DFT results

| crystal | space group | system | functional | remark | result |
|---|---|---|---|---|---|
| tetragonal CaP₂(301) | I4₁22 | - | DFT (r2SCAN) | perhaps lowered by a distortion | surface energy per unit area 0.44 J m⁻² |
| Tm3Sb5O12 | I-43m | - | DFT (r2SCAN) | - | B0 77 GPa |
| monoclinic Ti₂MnO₆ | C2/m | - | r²SCAN+U | - | calculated minimum direct band gap 1.92 eV |
| orthorhombic Ga₂Ir₂Ca | Fddd | - | DFT (r2SCAN) | - | mean atomic volume 19.3 Å³ per atom |
| Cu2CdSiSe4 | Pmn21 | - | AMSET without the carriers' screening of phonons (r²SCAN's bands fitted to HSE06's, with spin-orbit coupling) | - | Fröhlich scattering fraction for holes in the impurity-free crystal at 600 K 96 %; p-type power factor anisotropy at 600 K (AMSET, best-axis peak over worst-axis value at the same doping) 3.4; p-type PF_max (AMSET, best axis, 600 K) 17.5 μW/(cm K²); AMSET electrical conductivity at 600 K for a hole concentration of 10¹⁹ cm⁻³ 20 S/cm; AMSET carrier mobility at a p-type doping level of 10¹⁹ cm⁻³ and T = 600 K 13 cm² V⁻¹ s⁻¹ |
| gamma-magnesium silver antimonide | - | - | DFT (r2SCAN) | - | mass density 6.12 g/cc; decomposition energy (negative if stable) 20 meV per atom; cohesive energy per atom 2.64 eV per atom; electronic DOS g(EF) 0.13 per eV per atom |
| rhombohedral Bi₂GeS₄ | R3̄m | - | r²SCAN+rVV10 | - | heat of formation -0.34 eV per atom |
| beta-gallium monosulfide | - | temperature: 300, carriers: holes, doping: 19 | DFT (r2SCAN) | - | AMSET hole mobility along the second-best axis at room temperature 16 cm² V⁻¹ s⁻¹; Fröhlich scattering fraction for holes in the impurity-free crystal at room temperature 77 %; polar optical phonon scattering rate of holes in the pure crystal at room temperature 37.3 per ps; AMSET carrier mobility at a p-type doping level of 10¹⁹ cm⁻³ and T = 300 K 38 cm² V⁻¹ s⁻¹; AMSET electrical conductivity at room temperature for a hole concentration of 10¹⁹ cm⁻³ 60 S/cm; p-type PF_max (AMSET, best axis, 300 K) 21.2 μW/(cm K²) |